Relaxed structures from a DFT study of the gas-phase protolysis TiH2F2 + H2 → TiH3F + HF

They can include metastable forms and fragments. Learned potentials proposed many of the starting structures.

The reactants' complex (2 F, 4 H and 1 Ti atoms, singlet), relaxed in ωB97X-D3(BJ):
7
pbc="F F F"
Ti 0.007 0.747 -0.095
F -0.466 0.581 1.579
F -1.08 0.166 -1.336
H 1.565 0.164 -0.334
H 0.229 2.386 -0.373
H -0.368 -2.051 -0.015
H 0.111 -1.993 0.574
